PBEsol predicts that the solute Pd on the (110) surface of Mo (space group Im-3m) (unreconstructed, with the step along [1-11], on the vicinal (5 4 -1) surface with terraces 11.5 Å wide, one Pd per 8.1 Å of step, with Pd in place of a top-layer Mo atom in the terrace's middle) (remark: converged only to about 0.04 eV) has a change in the work function from the clean surface's of 0.01 eV.
HSE06 ΔSCF on r2SCAN+rVV10 geometries predicts that an O atom (bonded to C, and to Ti of the surface) of intact adsorbed acetone on bare (101) surface of anatase TiO2 (coverage = 0.86/nm2) (remark: not checked against measurements) has a core-level O 1s binding-energy shift (relative to O bonded to C in gaseous acetone) of 0.54 eV.
HSE06 predicts that tin substituting for sulfur in Ge4SeS3 (space group No. 2) (ordered compound, not a random alloy, Wyckoff site 2i, 3 × Ge at d_avg = 2.43 Å) (remark: this charge state isn't settled) has a distance from the Sn atom to its nearest neighbour, Ge (charge -2) of 2.66 Å and a displacement of the Sn atom from the lattice site (charge -2) of 0.19 Å.
r2SCAN gives an O atom (bonded to 1 In, 1 Ga and 1 Zn; 3.27 Å from the defect) at an O vacancy holding one H (charge +1; as H on metal; the missing O was bonded to 1 In, 1 Ga and 1 Zn; nearest metals Zn at 1.8 Å, In at 2.0 Å, Ga at 2.5 Å, Ga at 3.3 Å and In at 3.7 Å) in amorphous InGaZnO4 cooled from the melt at 3 K/ps (remark: such values missed their lab check; a learned potential made the glass) a quadrupole coupling C_Q of ¹⁷O of 5.32 MHz and a field-gradient asymmetry η of 0.26.
PBEsol ΔSCF on r2SCAN+rVV10 geometries predicts that a C atom (bonded to H, N and C; one of 2 alike) of intact adsorbed pyridine on bare amorphous Al2O3 substrate (coverage = 0.90/nm2) (remark: not checked against measurements; one small patch, and a learned potential made the glass; a bond of the surface opens) has a core-level C 1s binding-energy shift (relative to C bonded to H, N and C in gaseous pyridine) of 1.29 eV.
PBEsol at r2SCAN's lattice gives N on P's site next to O on P's site in zinc-blende GaP (space group F-43m) (charge +1, Cs symmetry, local vibrational mode: the 3rd highest of 6, shared by the defect's N and O) a harmonic wavenumber (64-site cell, one k-point) of 427 cm-1.
r2SCAN predicts that a Ga atom (bonded to 5 O; 3.98 Å from the defect) at an O vacancy (charge +2; the missing O was bonded to 4 In; nearest metals In at 2.2 Å, In at 2.3 Å, In at 2.3 Å, In at 2.5 Å and In at 3.6 Å) in a-InGaO (In:Ga = 2:1) (remark: such values missed their lab check; a learned potential made the glass) has a quadrupole coupling C_Q of ⁷¹Ga of 9.5 MHz and a field-gradient asymmetry η of 0.42.
ωB97M-V/SMD//B3LYP-D4 gives the first transition state in the aqueous cleavage of the Ti-O bond of Ti(OH)2F-OTi(OH)3 (a cluster model of TiO2) by HF (3 further explicit waters, etchant at 1 mol/L, a path on which the metal first binds the new group; at this point: Ti-F forms) a Ti-O Wiberg bond order (bond to the leaving group) of 0.96, an intrinsic atomic orbital charge on the central Ti of 1.56 e, an intrinsic atomic orbital charge on the leaving O of -0.71 e and a Ti-F Wiberg bond order (forming bond) of 0.08.
ωB97M-V//ωB97X-D3(BJ) gives the gas-phase dissociative electron attachment e⁻ + Si(OMe)3(dmp) → Si(OMe)2(dmp)⁻ (rearranged) + OCH3 (dmp: 3-dimethylaminopropyl) (remark: not checked against measurements) a thermochemical threshold energy at 0 K of 3.98 eV.
ωB97M-V/SMD//B3LYP-D4 predicts that the aqueous oxidation of the Si-Si bond of SiF2-Si on an edge of a ten-atom cage cut from silicon and capped with H, as on a (100) face (a cluster model of silicon) by H2O2 with F⁻ (3 further explicit waters, etchant at 1 mol/L, its parts already together, multistep oxidation) (remark: this method missed its lab check) has an electronic energy of the reactant complex relative to the separated reactants of -52.1 kJ/mol, an electronic energy of the first transition state relative to the separated reactants (Si-F forms) of -50.0 kJ/mol, an electronic energy of the intermediate relative to the separated reactants (adduct) of -78.8 kJ/mol, an electronic energy of the second transition state relative to the separated reactants (2 Si-O bonds form, Si-Si breaks, O-O breaks and 3 H transfers) of -1.1 kJ/mol and an electronic energy of the product complex relative to the separated reactants of -607.2 kJ/mol.
r2SCAN gives interstitial nitrogen diffusion in Ti5Si3 (space group No. 193) (at the top of the highest barrier on the 3D diffusion pathway, 2 Si and 3 Ti neighboring N) a shortest N-Si distance of 1.77 Å, a shortest N-Ti distance of 1.93 Å, a distance of N from the nearest ideal Si site of 1.28 Å and a length of N's hop of 1.67 Å.
r2SCAN predicts that NbN (space group No. 225) (hydrostatic tensile loading) (remark: in r2SCAN the structure is unstable, or nearly so, even before it's strained) has a hydrostatic tensile stress (at 12% mean linear strain) of 51.5 GPa, a hydrostatic tensile stress (at 14% mean linear strain) of 52.7 GPa, a hydrostatic tensile stress (at 16% mean linear strain) of 53.0 GPa, a hydrostatic tensile stress (at 18% mean linear strain) of 52.6 GPa and a hydrostatic tensile stress (at 20% mean linear strain) of 51.6 GPa.
r2SCAN ΔSCF on r2SCAN+rVV10 geometries predicts that a C atom (bonded to 3 H and C; one of 6 alike) of intact adsorbed W(NtBu)2(NMe2)2 on adsorbate-free Ir (111) facet (coverage = 0.63/nm2) (remark: not checked against measurements) has an initial-state part of the C 1s shift (relative to C bonded to 3 H and C in gaseous W(NtBu)2(NMe2)2, after adding the adsorbate-free surface's work function) of 1.75 eV.
HSE06 ΔSCF on r2SCAN+rVV10 geometries gives a Hf atom (in C4H12HfN2; bonded to 2 N, and to 4 O of the surface) of the adsorbed product of the step O-H* + O-Hf(NMe2)3* → (O)2Hf(NMe2)2* + HNMe2 (earlier: Hf(NMe2)4 binds at O-H and loses NMe2 as HNMe2) on monoclinic ZrO2(-111) hydroxylated to 4.5 bridged OH groups/nm² (coverage = 0.75/nm2) (remark: not checked against measurements; the product may have lower forms; less sure for a transition metal in a compound) a core-level Hf 4f7/2 binding-energy shift (relative to Hf bonded to 4 N in gaseous Hf(NMe2)4) of -0.29 eV.
HSE06 gives rhenium substituting for gallium in beta-Ga2O3 (space group No. 12) (charge +1, spin 3/2, on the Ga site with 6 O at a mean 2.00 Å, about Cs symmetry, nucleus: Ga with 4 O at 1.82 to 1.89 Å, 3.37 Å from the atom with the most spin) (remark: the isotropic part lacks core polarization) a principal ⁶⁹Ga hyperfine value (smallest in size) of 15.2 MHz, a principal ⁶⁹Ga hyperfine value (middle in size) of 15.3 MHz and a principal ⁶⁹Ga hyperfine value (largest in size) of 18.5 MHz.
ωB97X-D3(BJ) gives the product complex of the gas-phase protolysis PtF6 + CH3CH2OH → Pt(CH3CH2O)F5 + HF (triplet) an entropy at 298 K and 1 bar relative to the separated reactants of -121.7 J/(mol K), a total Hirshfeld charge on the first reactant's atoms of -0.44 e and a net spin population on the first reactant's atoms of 1.08.
DD-PBE0 on HSE06 geometries gives a fluorine–scandium defect pair (F_{O}–Sc_{Hf}) in monoclinic HfO2 (space group No. 14) (charge -1, spin 1/2, on the O site with 3 Hf at a mean 2.08 Å, about C1 symmetry, nucleus: Hf with 6 O at 2.07 to 2.28 Å and 1 F at 2.19 Å, with the most spin) a net spin on the atom (in its Voronoi cell) of 0.273 electrons.
r2SCAN-D4/SMD//B3LYP-D4 gives Al(OH)2(H2O)–PH2 + H2O (aqueous Al–P cleavage, AlP cluster model) (microsolvated by 3 additional waters, hydrolysis in pure water) (remark: this method missed its lab check; the metal has fewer neighbors than in many solids, so may react far more easily than its film; the metal may hold too few waters; ωB97M-V's barriers on metals are below measured ones) a Gibbs energy barrier at 25 °C (largest rise from the reactants or any minimum reached first) of 47.2 kJ/mol and a log10 of the Eyring rate per bond in s⁻¹ (25 °C, in pure water) of 4.5.
PBEsol gives Ca-Ta co-doped m-HfO2 (P21/c), 3.12 cat% Ca and 6.25 cat% Ta (0 GPa, Hf29Ta2CaO64 quasirandom supercell, single configuration) (remark: not checked against measurements) a shortest edge of the pseudocubic cell of 5.098 Å, a middle edge of the pseudocubic cell of 5.175 Å and a longest edge of the pseudocubic cell of 5.272 Å.
HSE06 gives the oxygen vacancy with an added sulfur atom near the interface of Al2O3 deposited on GaN(0001) (Ga-face (0001) GaN/a-Al2O3 interface 1, 0.8 Å into the Al2O3) (remark: one site in one model; not checked against measurements) a binding energy (positive if bound) relative to a free S atom (charge +1 before and after) of 2.76 eV, a binding energy (positive if bound) relative to a free S atom (charge 0 before and after) of 4.49 eV and a binding energy (positive if bound) relative to a free S atom (Fermi level at the CBM of GaN) of 4.49 eV.
r2SCAN+rVV10 predicts that a bilayer of GaSe-type GaInSe2 (Se-In-Ga-Se from the bottom) on SnSe2 in AbC BccB stacking (site letters run upward, cations lowercase and anions uppercase, layers constrained to equal in-plane lattice constants) (remark: not checked against measurements) has a valence band maximum relative to the vacuum above (at 0.25 of the way from Γ to K) of -5.925 eV, a share of the valence band maximum on layer 1 from the bottom of 22 %, a share of the valence band maximum on layer 2 from the bottom of 78 %, a conduction band minimum relative to the vacuum above (at M) of -4.997 eV, a share of the conduction band minimum on layer 1 from the bottom of 97 % and a share of the conduction band minimum on layer 2 from the bottom of 3 %.
r2SCAN-D4//ωB97X-D3(BJ) predicts that the product complex of the gas-phase ligand exchange Ga(CH3)3 + Al(N(CH3)2)3 → Ga(N(CH3)2)(CH3)2 + Al(N(CH3)2)2(CH3) (singlet spin state) (remark: not checked against measurements) has an enthalpy at 298 K relative to the separated reactants of -195.4 kJ/mol.
HSE06 gives an indium–lithium defect pair (In_{Ga}–Li_{Ga}) in α-GaN (charge 0, spin 1, about C1 symmetry, nucleus: N with 3 Ga at 1.94 to 1.96 Å and 1 Li at 2.26 Å, with the most spin) a principal ¹⁴N hyperfine value (smallest in size) of -4.41 MHz, a principal ¹⁴N hyperfine value (middle in size) of -4.70 MHz, a principal ¹⁴N hyperfine value (largest in size) of 48.0 MHz and a core-polarization part of the isotropic ¹⁴N hyperfine coupling of -17.8 MHz.
r2SCAN gives a Ga atom (bonded to 4 O; 3.55 Å from the defect) at interstitial H (charge -1; as a hydroxyl; nearest metals In at 2.4 Å, Zn at 2.4 Å, In at 2.5 Å, Ga at 2.6 Å and In at 3.1 Å) in amorphous indium gallium zinc oxide with an atomic ratio of In:Ga:Zn = 3:2:1 (remark: such values missed their lab check; a learned potential made the glass; metals trap two of the electrons, and in HSE06 such forms are almost never as stable as charge +1) a quadrupole coupling C_Q of ⁷¹Ga of 21.2 MHz and a field-gradient asymmetry η of 0.73.